Relaxed structures from a DFT study of interstitial O in amorphous InGaZnO4 of low density (5.53 g/cm³)

They can include metastable forms and reference structures, such as a clean host or a free molecule. Learned potentials proposed many of the starting structures, and made any amorphous part.

A periodic cell (Ga24In24O97Zn24, charge -1, net moment 1 μB), relaxed in HSE06:
169
Lattice="12.9385 0 0 0 12.9385 0 0 0 12.9385" pbc="T T T"
O 9.153 11.668 0.041
O 10.46 4.252 0.093
O 1.091 8.064 0.297
Ga 7.376 11.197 0.346
O 3.959 9.95 0.441
Ga 3.045 0.442 0.577
O 9.74 7.207 0.596
O 1.223 0.043 0.823
O 5.61 2.267 0.835
Zn 0.744 1.9 0.944
O 7.383 5.168 0.891
O 2.171 5.293 0.917
Ga 9.384 0.383 0.992
O 2.782 2.293 1.188
O 5.501 7.579 1.339
O 11.226 0.073 1.43
O 12.792 3.461 1.43
In 12.76 11.464 1.412
Zn 10.79 8.281 1.624
In 4.007 6.128 1.669
O 1.669 10.25 1.664
O 4.275 12.648 1.66
Zn 6.296 3.853 1.764
O 7.666 12.899 1.791
O 6.86 10.342 1.923
In 10.8 3.545 2.022
Ga 0.838 4.868 2.121
In 8.584 6.3 2.132
O 11.907 9.6 2.181
In 1.062 8.239 2.385
In 3.659 10.787 2.378
In 5.847 0.881 2.554
O 9.711 1.879 2.615
O 12.85 6.403 2.562
Ga 6.261 8.755 2.597
O 4.583 4.398 2.804
Ga 3.216 3.089 2.859
O 2.869 7.327 2.914
O 9.18 4.521 2.989
Zn 10.993 0.306 3.345
O 6.847 2.731 3.331
O 10.238 7.238 3.315
O 7.396 7.508 3.374
Zn 7.574 11.579 3.366
O 1.706 3.924 3.498
O 4.838 9.44 3.627
O 4.218 1.817 3.713
O 12.568 11.734 3.69
Ga 8.629 2.925 3.774
O 11.757 4.244 3.803
Ga 11.557 6.077 3.904
Ga 12.115 9.981 4.03
O 0.58 8.837 4.302
O 3.389 11.692 4.252
O 6.219 12.684 4.272
Zn 3.842 7.891 4.431
Zn 9.084 8.418 4.433
O 8.132 10.112 4.479
O 9.641 12.497 4.501
O 1.533 1.187 4.6
In 0.209 2.892 4.646
Ga 3.256 0.526 4.672
In 5.532 3.565 4.816
O 11.768 1.35 4.905
O 10.775 9.73 5.232
Zn 6.902 6.676 5.298
O 7.095 4.761 5.448
Zn 4.569 10.55 5.353
O 9.056 2.622 5.519
In 0.187 12.72 5.516
O 12.011 6.495 5.616
O 5.023 6.854 5.56
Ga 9.271 11.035 5.55
O 3.737 3.703 5.787
Zn 0.706 7.6 5.779
O 8.504 7.451 6
In 10.024 0.89 6.155
In 6.228 0.19 6.292
O 2.273 6.593 6.291
O 3.578 9.001 6.328
O 3.954 0.722 6.392
Zn 2.225 4.708 6.355
O 6.168 2.313 6.534
O 0.146 3.941 6.5
O 1.56 11.553 6.541
O 8.277 12.673 6.732
O 11.462 12.001 6.808
O 5.498 11.187 6.898
In 8.056 3.744 6.974
Ga 11.826 5.344 7.003
Ga 3.899 7.221 6.971
O 0.245 8.837 7.226
O 9.212 10.208 7.291
In 11.432 9.919 7.362
O 0.641 0.961 7.458
In 4.267 2.706 7.526
Ga 8.83 8.342 7.497
In 2.071 9.842 7.508
In 2.52 0.024 7.749
O 10.244 4.73 7.658
Zn 12.586 2.588 7.838
O 10.918 1.538 7.99
O 2.563 4.125 8.223
O 10.546 8.114 8.198
Zn 8.395 11.631 8.333
O 12.838 5.966 8.43
O 8.123 2.487 8.679
O 4.533 6.784 8.677
O 7.549 8.059 8.738
Ga 5.068 10.837 8.683
In 12.233 12.757 8.7
O 7.773 5.067 8.769
O 3.177 11.239 8.814
Zn 0.343 7.777 8.937
O 3.319 1.479 9.001
O 5.288 3.815 9.04
O 2.196 8.359 8.954
Ga 1.146 4.857 9.134
Zn 6.465 6.491 9.171
O 12.315 10.726 9.194
O 5.456 12.733 9.163
Ga 9.569 5.072 9.354
O 6.874 11.018 9.391
O 0.236 3.308 9.647
In 9.697 1.593 9.715
Ga 6.89 3.325 9.772
Zn 3.761 4.627 9.857
Ga 3.696 8.018 9.891
O 4.976 9.363 9.877
Ga 10.51 8.189 10.05
O 8.649 12.733 9.951
O 0.988 0.035 10.095
O 10.142 3.565 10.428
O 2.208 5.712 10.362
In 7.432 9.21 10.393
Ga 6.869 12.739 10.447
O 11.109 0.219 10.496
In 1.736 1.957 10.465
O 9.965 6.468 10.504
O 9.526 9.668 10.531
Zn 4.507 1.486 10.602
O 12.292 8.362 10.572
Zn 2.548 11.808 10.635
O 6.396 1.697 10.733
Ga 12.815 10.115 10.879
O 3.348 3.097 11.15
O 6.31 7.04 11.19
O 7.317 4.212 11.341
Zn 10.024 11.527 11.27
O 1.661 10.274 11.35
In 11.976 3.649 11.549
Zn 12.63 0.089 11.733
O 3.271 0.361 11.693
O 3.356 7.843 11.719
O 12.581 5.573 11.865
O 0.185 1.993 11.991
In 1.538 6.38 12.162
O 12.111 11.177 12.232
O 6.469 12.415 12.195
Zn 8.858 3.554 12.271
Ga 6.454 5.565 12.272
Zn 10.771 6.162 12.323
O 6.977 9.627 12.291
In 5.23 8.571 12.451
Zn 6.904 1.355 12.684
O 8.839 1.664 12.663
Ga 2.292 9.421 12.837
Zn 4.028 3.329 12.92
O 4.772 5.11 12.89

A periodic cell (Ga24In24O97Zn24, charge -2), relaxed in r2SCAN:
169
Lattice="12.9385 0 0 0 12.9385 0 0 0 12.9385" pbc="T T T"
O 10.44 4.261 0.095
O 9.191 11.66 0.059
O 1.029 8.101 0.295
O 3.949 10 0.417
Ga 7.406 11.191 0.364
Ga 3.051 0.451 0.573
O 9.729 7.224 0.579
O 5.649 2.268 0.825
O 1.234 0.056 0.866
O 7.398 5.173 0.869
O 2.163 5.324 0.902
Ga 9.399 0.395 0.984
Zn 0.734 1.898 0.967
O 2.795 2.312 1.154
O 5.502 7.62 1.272
O 11.248 0.116 1.426
O 12.796 3.479 1.408
In 12.765 11.474 1.421
In 4.013 6.159 1.609
Zn 10.791 8.29 1.596
Zn 6.311 3.866 1.747
O 1.676 10.261 1.679
O 4.288 12.664 1.659
O 7.7 12.904 1.807
In 10.801 3.546 2.022
O 6.827 10.386 1.952
Ga 0.842 4.889 2.107
In 8.574 6.316 2.135
O 11.894 9.602 2.181
In 1.054 8.25 2.389
In 3.683 10.793 2.386
In 5.87 0.886 2.551
O 9.7 1.885 2.622
O 12.832 6.412 2.558
Ga 6.244 8.766 2.57
Ga 3.224 3.107 2.819
O 4.594 4.422 2.774
O 2.875 7.339 2.903
O 9.184 4.537 3.002
Zn 10.971 0.319 3.344
O 6.849 2.745 3.316
O 10.229 7.258 3.308
O 7.373 7.521 3.373
Zn 7.599 11.604 3.39
O 1.714 3.942 3.48
O 4.842 9.432 3.645
O 4.226 1.836 3.693
O 12.543 11.742 3.684
Ga 8.623 2.942 3.788
O 11.753 4.245 3.815
Ga 11.538 6.08 3.904
Ga 12.087 9.987 4.032
O 0.571 8.861 4.309
O 3.424 11.698 4.269
O 6.233 12.701 4.294
Zn 3.834 7.881 4.44
Zn 9.077 8.441 4.427
O 8.093 10.113 4.51
O 9.616 12.493 4.491
O 1.536 1.184 4.562
In 0.224 2.893 4.642
Ga 3.269 0.54 4.662
In 5.51 3.598 4.788
O 11.751 1.36 4.9
O 10.745 9.722 5.227
Zn 6.892 6.69 5.301
O 7.11 4.771 5.398
Zn 4.61 10.563 5.39
O 9.043 2.613 5.53
In 0.179 12.729 5.51
O 12.006 6.511 5.614
O 5.014 6.821 5.572
Ga 9.233 11.047 5.584
O 3.692 3.704 5.738
Zn 0.701 7.615 5.766
O 8.521 7.427 5.978
In 10.018 0.883 6.178
O 2.273 6.619 6.237
In 6.206 0.203 6.331
Zn 2.206 4.737 6.311
O 3.598 9.002 6.29
O 3.956 0.744 6.386
O 6.155 2.349 6.531
O 0.158 3.945 6.503
O 1.567 11.56 6.507
O 8.277 12.625 6.75
O 11.435 12.001 6.801
In 8.009 3.736 6.974
Ga 11.833 5.348 7.001
Ga 3.888 7.231 6.989
O 5.493 11.21 6.973
O 0.255 8.847 7.216
O 9.217 10.165 7.306
O 0.608 0.962 7.422
In 11.424 9.91 7.361
In 4.228 2.752 7.515
Ga 8.848 8.29 7.499
In 2.095 9.851 7.483
O 10.268 4.703 7.656
In 2.516 0.027 7.753
Zn 12.569 2.592 7.847
O 10.9 1.54 8.024
O 2.601 4.225 8.182
O 10.581 8.062 8.185
O 12.845 5.97 8.428
Zn 8.345 11.558 8.354
O 8.097 2.46 8.674
O 7.791 5.067 8.73
O 4.561 6.829 8.688
In 12.215 12.76 8.707
O 7.592 7.989 8.754
Ga 5.105 10.928 8.827
O 3.137 11.216 8.806
O 3.176 1.58 8.942
Zn 0.379 7.773 8.908
O 2.236 8.297 8.877
O 5.307 3.875 9.005
Ga 1.163 4.856 9.123
Zn 6.463 6.451 9.152
O 12.297 10.714 9.198
Ga 9.57 5.053 9.344
O 5.287 12.734 9.367
O 6.949 10.834 9.455
O 0.244 3.311 9.646
In 9.643 1.564 9.759
Ga 6.859 3.283 9.79
Zn 3.776 4.614 9.889
Ga 3.679 8.021 9.922
Ga 10.585 8.137 10.04
O 8.616 12.687 9.965
O 0.963 0.019 10.096
O 4.878 9.424 10.075
Zn 4.515 1.312 10.446
O 10.126 3.553 10.43
O 2.217 5.705 10.365
Ga 6.804 12.622 10.418
O 11.086 0.197 10.523
In 1.746 1.947 10.513
O 9.975 6.443 10.51
In 7.568 9.11 10.457
O 12.366 8.323 10.563
O 9.641 9.62 10.58
Zn 2.547 11.793 10.622
O 6.404 1.709 10.755
Ga 12.815 10.104 10.88
O 3.4 3.075 11.123
O 6.335 7.07 11.163
O 7.333 4.254 11.308
O 1.67 10.247 11.322
Zn 10.009 11.519 11.259
In 11.966 3.641 11.542
Zn 12.619 0.075 11.739
O 3.212 0.367 11.683
O 3.312 7.816 11.759
O 12.563 5.577 11.867
O 0.166 1.973 12.01
In 1.515 6.416 12.147
O 12.133 11.165 12.248
O 6.484 12.39 12.217
Zn 8.832 3.568 12.272
Ga 6.46 5.598 12.253
Zn 10.768 6.159 12.339
In 5.226 8.67 12.363
O 7.079 9.579 12.359
Zn 6.916 1.34 12.637
O 8.865 1.665 12.634
O 4.783 5.1 12.849
Ga 2.28 9.427 12.842
Zn 4.119 3.271 12.86

A periodic cell (Ga24In24O97Zn24, charge -2), relaxed in HSE06:
169
Lattice="12.9385 0 0 0 12.9385 0 0 0 12.9385" pbc="T T T"
O 9.174 11.647 0.048
O 10.452 4.242 0.088
O 1.061 8.079 0.3
Ga 7.4 11.162 0.346
O 3.952 9.968 0.428
Ga 3.034 0.441 0.582
O 9.749 7.206 0.597
O 5.648 2.253 0.84
O 1.22 0.06 0.882
Zn 0.744 1.914 0.948
O 7.383 5.181 0.884
O 2.161 5.32 0.913
Ga 9.386 0.366 0.986
O 2.793 2.303 1.166
O 5.486 7.603 1.276
O 11.219 0.083 1.441
O 12.791 3.473 1.436
In 12.761 11.475 1.421
In 4.012 6.138 1.621
Zn 10.8 8.284 1.619
O 1.676 10.254 1.671
O 4.28 12.655 1.655
Zn 6.306 3.857 1.754
O 7.694 12.899 1.817
O 6.853 10.354 1.933
In 10.797 3.553 2.023
Ga 0.84 4.883 2.117
In 8.58 6.311 2.127
O 11.9 9.614 2.182
In 1.075 8.242 2.385
In 3.669 10.792 2.378
In 5.863 0.881 2.551
O 9.717 1.902 2.645
O 12.847 6.414 2.568
Ga 6.236 8.752 2.557
Ga 3.22 3.102 2.828
O 4.587 4.411 2.782
O 2.885 7.33 2.897
O 9.181 4.54 2.994
O 6.851 2.74 3.329
O 10.235 7.249 3.315
Zn 10.979 0.331 3.354
O 7.381 7.518 3.353
Zn 7.574 11.584 3.378
O 1.711 3.931 3.485
O 4.841 9.444 3.622
O 4.218 1.828 3.695
O 12.561 11.746 3.692
Ga 8.628 2.949 3.792
O 11.755 4.253 3.809
Ga 11.553 6.085 3.908
Ga 12.118 9.992 4.026
O 0.586 8.851 4.293
O 3.419 11.707 4.252
O 6.227 12.701 4.284
Zn 3.838 7.898 4.43
Zn 9.072 8.428 4.423
O 8.139 10.125 4.49
O 9.645 12.508 4.521
O 1.528 1.194 4.585
In 0.215 2.9 4.644
Ga 3.255 0.541 4.665
In 5.514 3.572 4.793
O 11.759 1.369 4.916
O 10.782 9.729 5.228
Zn 6.897 6.68 5.294
O 7.082 4.762 5.421
Zn 4.586 10.576 5.388
O 9.033 2.63 5.54
In 0.175 12.735 5.519
O 12.021 6.502 5.615
O 5.025 6.868 5.569
Ga 9.29 11.036 5.56
O 3.718 3.71 5.755
Zn 0.705 7.622 5.772
O 8.504 7.452 5.987
In 10.009 0.901 6.173
O 2.29 6.63 6.236
In 6.212 0.204 6.309
Zn 2.23 4.749 6.321
O 3.583 9.023 6.29
O 3.949 0.748 6.382
O 6.147 2.336 6.535
O 0.165 3.942 6.499
O 1.572 11.571 6.502
O 11.449 11.996 6.809
O 8.265 12.674 6.75
In 7.977 3.725 6.983
Ga 11.851 5.349 7.006
Ga 3.898 7.257 6.978
O 5.48 11.237 6.967
O 0.26 8.864 7.216
O 9.225 10.188 7.286
O 0.607 0.948 7.439
In 11.434 9.919 7.366
In 4.23 2.746 7.52
Ga 8.846 8.319 7.497
In 2.091 9.866 7.484
In 2.518 0.034 7.742
O 10.297 4.707 7.67
Zn 12.578 2.587 7.843
O 10.902 1.533 8.008
O 2.603 4.223 8.188
O 10.573 8.096 8.185
Zn 8.336 11.584 8.325
O 12.873 5.98 8.418
O 8.093 2.479 8.688
O 7.797 5.073 8.717
O 4.569 6.857 8.67
In 12.216 12.755 8.704
O 7.611 8 8.767
Ga 5.1 10.943 8.819
O 3.126 11.232 8.796
O 3.169 1.58 8.936
Zn 0.381 7.788 8.914
O 2.236 8.325 8.882
O 5.304 3.853 9.016
Ga 1.169 4.86 9.127
Zn 6.473 6.466 9.158
O 12.293 10.722 9.204
Ga 9.569 5.046 9.336
O 6.951 10.856 9.431
O 5.274 12.728 9.393
O 0.252 3.315 9.643
In 9.649 1.563 9.721
Ga 6.849 3.269 9.81
Zn 3.764 4.581 9.9
Ga 3.691 8.04 9.903
Ga 10.569 8.144 10.037
O 4.891 9.435 10.043
O 8.607 12.707 9.953
O 0.949 0.029 10.103
O 10.132 3.538 10.423
O 2.216 5.689 10.381
In 7.547 9.145 10.437
Ga 6.802 12.628 10.415
O 11.075 0.199 10.5
Zn 4.497 1.296 10.458
In 1.737 1.942 10.504
O 9.99 6.438 10.495
O 12.346 8.34 10.559
O 9.62 9.619 10.579
Zn 2.528 11.792 10.616
O 6.391 1.702 10.768
Ga 12.806 10.112 10.886
O 3.383 3.052 11.134
O 6.313 7.045 11.171
Zn 9.989 11.526 11.244
O 7.341 4.247 11.313
O 1.657 10.251 11.334
In 11.967 3.647 11.525
Zn 12.6 0.086 11.728
O 3.194 0.357 11.697
O 3.32 7.825 11.733
O 12.574 5.565 11.873
O 0.158 1.987 12.001
In 1.523 6.396 12.155
O 6.493 12.372 12.21
Zn 8.852 3.538 12.254
Ga 6.457 5.58 12.261
Zn 10.762 6.144 12.327
O 7.051 9.563 12.335
O 12.134 11.176 12.252
In 5.22 8.636 12.369
Zn 6.911 1.316 12.648
O 8.851 1.655 12.67
Ga 2.287 9.417 12.833
Zn 4.111 3.257 12.87
O 4.786 5.08 12.87
